Computed values

## monoclinic HfO₂, N-on-O substitution neighboring interstitial Cu (N_O–Cuᵢ), charge -1, spin 1/2, on the O site with 4 Hf at a mean 2.20 Å, about C1 symmetry, nucleus: Hf with 7 O at 2.09 to 2.24 Å and 1 Cu at 2.72 Å, 2.72 Å from the atom with the most spin
r2SCAN on HSE06 geometries results
remark: hardly checked against measurements for such a metal; this charge is never the stable one; the orbital term is left out, and may be large; the isotropic part lacks core polarization
Hf-177 isotropic HFCC: -7.11 MHz
axial part (A∥ − A_iso)/2 of the ¹⁷⁷Hf hyperfine tensor: 3.20 MHz

## dried amorphous SiO2, with strained, exposed Si and 1.4 free OH per nm², C atom (bonded to 3 H and N; one of 6 alike) of intact adsorbed SiH(NMe2)3, coverage 0.69 per nm²
PBEsol ΔSCF on r2SCAN+rVV10 geometries results
remark: its lab check passed, but had no case like this; one small patch, and a learned potential made the glass; the surface is metastable, as it has a lower form; at best metastable, as a reacted form is lower
C 1s binding energy (referenced to the vacuum level of the adsorbate-free surface, calibrated to one measured line): 291.96 eV

## Zn grain-boundary diffusion in fcc Rh along the Σ5 (310)[001] symmetric tilt boundary
r²SCAN results
remark: this method missed its lab check
migration energy of the substitutional zinc–rhodium vacancy complex along [001]: 0.89 eV
migration energy of the substitutional zinc–rhodium vacancy complex along [13̄0]: 0.89 eV
Zn interstitial/interstitialcy migration energy, [001] direction: 1.52 eV

## initially bare Si(100), with buckled dimers (p(2×2)), after adding 13.5 F per nm², one impact of a neutral 25 eV Kr atom, incident along the normal, aimed at a point 0.1 Å from the highest Si atom, on a line that passes 1.30 Å from F 0.8 Å above the top and 1.50 Å from F 0.6 Å above the top, slab at 0 K, at the moment of the greatest force on the projectile
r2SCAN+rVV10 on r2SCAN geometries results
remark: not checked against measurements; one trajectory, not a mean
potential energy referenced to the undisturbed surface and a distant projectile: 10.09 eV

## Ni2Al3 in P-3m1, Ge migration by the vacancy mechanism, on Al's site, paired with a vacancy of Al
PBEsol on r2SCAN geometries results
remark: not checked against measurements; a lower resting form in this method isn't counted; an upper bound; activation energies built on it missed their lab check
migration energy in the (001) plane: 0.74 eV
upper limit on the migration energy for diffusion in all three dimensions: 1.10 eV
energy of the highest solute–vacancy exchange transition state above the lowest-energy solute–vacancy pair: 0.66 eV

## interstitial Cl in amorphous Ga-Zn oxide (Ga:Zn = 1:2), at a site where it rests at charge -1 as a chloride ion, with Cl bonded to Zn at 2.31 Å, Zn at 2.33 Å, Fermi level at the conduction band minimum, against ½Cl2
r²SCAN results
remark: a learned potential made the glass; not checked against measurements; one site in one model; includes a lasting rearrangement of the glass
defect formation energy, q = -1: -2.07 eV

## β-Si₃N₄(0001) with NH₂ and NH coverages of 6.0 and 6.0 nm⁻², band of the twist of NH2 bonded to Hf and Si (one mode per cell) at the reacting site after the step N-H* + Hf(NMe2)4 → N-Hf(NMe2)3* + HNMe2, 1.5 nm² cell
rev-vdW-DF2 results
remark: not checked against measurements; the product may have lower forms
surface-normal component of the infrared intensity per cell: 1.0 km/mol

## silver at the coincidence-lattice interface between the (110) face of Mo and the (0001) face of Ti, one solute atom per 1.05 nm², matched at 15:14 surface cells, rotated by 0.4°, Ti strained by 1.4% and -0.6%
r²SCAN results
remark: this method missed its lab check; an idealized interface, with no sites tried inside the Ti; the partner has distorted; a lower, rearranged form isn't counted; the host has moments that may be an artifact
Rice-Wang strengthening energy per solute atom (positive = strengthening, negative = embrittling), solute remaining on the Ti surface: -1.28 eV
ΔW_sep per unit area, solute staying with the Ti slab on separation: -0.19 J m-2

## beta-Ga2O3 in C2/m, Fe on Ga's site next to S on O's site, in its lowest form at each charge
r²SCAN results
remark: the supercell may bias an open shell's anisotropy; not checked against measurements
strain derivative of the formation energy in charge state 0 under tensile biaxial strain in the (001) plane: -133 meV/%
dE_f/dε (uniaxial stress ∥ [100], tensile ε > 0, q = 0): -12 meV/%

## AlN, vanadium-on-Al substitution, charge 0, spin 1, about C3v symmetry, nucleus: V with 4 N at 1.96 to 2.01 Å, part of the defect and with the most spin
r2SCAN on HSE06 geometries results
remark: transition-metal guests' couplings missed their lab check; the orbital term is left out, and may be large
⁵¹V isotropic HFCC: -52.4 MHz
vanadium-51 axial hyperfine parameter b (with A∥ = a + 2b): 11.8 MHz

## hydroxylated (1̄11) surface of monoclinic ZrO₂, with 4.5 bridging OH per square nanometre, ordered monolayer of the silanetriol C6H8O3Si (O-H* + R-Si(OH)3 → O-Si(OH)2R* + H2O, R = phenyl), 2.25 molecules per nm², 1 per cell
BEEF-vdW on rev-vdW-DF2 geometries results
remark: not checked against measurements; the silanes aren't cross-linked; protons moved, so the layer isn't quite the equation's product; includes a rearrangement of the surface
ΔE_rxn per molecule (vs uncoated surface + gas, negative if favourable): -1.32 eV

## a-InGaO (In:Ga = 2:1), O atom (bonded to 2 In and 1 Ga; 3.05 Å from the defect) at interstitial H (charge -1; as H on metal; nearest metals In at 1.9 Å, In at 1.9 Å, Ga at 2.3 Å, In at 3.2 Å and Ga at 3.3 Å)
HSE06 on r2SCAN geometries results
remark: such values missed their lab check; a learned potential made the glass; usually not the lowest form at this charge
C_Q(¹⁷O): 4.31 MHz